DFT results

Compound	Case	Theory	Remark	Number of electrons that the defect gives the bottom electrode's own atoms (Bader)	Number of electrons that the defect gives the top electrode's own atoms (Bader)	Bader charge of the moved O [e]	Depth of the moved O past the electrode's first metal plane [Å]
metal-ferroelectric-metal stack of (001)-oriented Pca2_1 ZrO$_2$ and Co-terminated CoSi$_2$(001) at zero bias	8 cation planes thick, fluorite-type CoSi2 strained to fit the film, abrupt single-domain model, polarization counted from cubic fluorite, polarized from bottom to top, with one O moved from the film's outermost layer into the electrode at the bottom interface, one per 53 Å², neutral cell	r²SCAN+rVV10	not checked against measurements	-0.93	0.23	-1.55	1.11